compound & space group & system & lab value & method & remark & result \\
\hline
Cd2SSe & P3m1 & +1% uniaxial strain along [0001] & - & MACE-MPA-0+D3(BJ) (machine-learned potential) & without LO-TO splitting & maximum zone-center phonon frequency (no LO-TO splitting) 253 1/cm \\
Ga$_{4}$PAs$_{3}$ & P-43m, No. 215 & - & - & GFN1-xTB (tight binding) & without LO-TO splitting & maximum zone-center phonon frequency (no LO-TO splitting) 289 1/cm \\
Sn$_{2}$Ge$_{3}$ & Cm, No. 8 & - & - & GFN1-xTB (tight binding) & - & shear modulus (VRH average) 25.93 GPa; polycrystalline Young's modulus (Hill) 68.92 GPa; Poisson's ratio ν$_{H}$ in the Hill approximation 0.329; Vickers hardness predicted by an empirical model 3.915 GPa; longitudinal wave speed c$_{L}$ in a polycrystal 4.291 km/s; transverse elastic wave velocity in the polycrystal 2.166 km/s \\
CsLiTaNbO$_{6}$ & R3m, No. 160 & - & - & PBEsol & - & compression modulus 112 GPa \\
B2 CuPd & Pm-3m, No. 221 & under biaxial strain of -1% in the (001) plane & - & PBEsol & - & ρ$_{calc}$ 10.88 g/cm3; mean nearest-neighbour distance 2.564 Å; d$_{min}$(Pd–first shell) 2.564 Å; longest Pd–neighbour distance in the first coordination sphere 2.564 Å; strain perpendicular to the (001) plane 1.732 % \\
LaNi12C6 & R-3m & - & - & PBE & - & enthalpy of formation 0.11 eV atom⁻¹ \\
CaMgB$_{8}$ & Pmn2$_{1}$, No. 31 & ε$_{biax}$ = -1.5% in the (001) plane, all other strains zero & - & PBE & - & strain energy E$_{s}$ 5.263 meV atom⁻¹; average in-plane stress (σ$_{xx}$ + σ$_{yy}$)/2 (tensile > 0) -5.946 GPa \\
antiperovskite Sc$_{3}$AlC & - & - & - & PBEsol & - & shear modulus (VRH average) 87.75 GPa; polycrystalline Young's modulus (Hill) 206.5 GPa; second-order elastic constant C$_{11}$ 234.2 GPa; second-order elastic constant C$_{12}$ 42.47 GPa; second-order elastic constant C$_{44}$ 82.72 GPa; Poisson's ratio ν$_{H}$ in the Hill approximation 0.176 \\
spinel LiTi$_{2}$O$_{4}$ & - & under biaxial strain of -1.5% in the (001) plane & - & PBEsol & - & density of states N(E) averaged over approximately E$_{F}$ ± 0.4 eV 0.333 states/eV per atom; strain energy E$_{s}$ 3.358 meV atom⁻¹; average in-plane stress (σ$_{xx}$ + σ$_{yy}$)/2 (tensile > 0) -3.225 GPa \\
MgCd2ZnO4 & Pm & - & - & RPBE & - & enthalpy of formation -1.58 eV atom⁻¹ \\
cubic Na3PSe4 & I-43m & - & - & LDA & - & enthalpy of formation -0.79 eV atom⁻¹ \\
zinc-blende GaSb & - & - & band gap 0.7 eV (ZnS type, 298 K) & PBE0 & - & calculated bandgap energy 1.60 eV \\
Y$_{3}$SiN$_{4}$Br & P-43m, No. 215 & [110], [001] shear strain component = +4.5% & - & PET-MAD-S 1.6 (machine-learned potential) & - & strain energy E$_{s}$ 5.200 meV atom⁻¹; shearing stress 2.233 GPa \\
Ti3SnO8 & C2/m & +2.4% biaxial strain in the (001) plane & - & rigid-ion Morse (force field) & - & strain energy E$_{s}$ 14.30 meV atom⁻¹; average in-plane stress (σ$_{xx}$ + σ$_{yy}$)/2 (tensile > 0) 8.563 GPa \\
anatase-type SnO$_{2}$ & - & at 9 GPa & - & LDA & doubtful & reciprocal of the direction-averaged inverse hole effective mass 2.829 m_0 \\
TiSi$_{3}$C$_{4}$ & P3m1, No. 156 & - & - & PET-OMAD-S (machine-learned potential) & without LO-TO splitting & maximum zone-center phonon frequency (no LO-TO splitting) 855 1/cm \\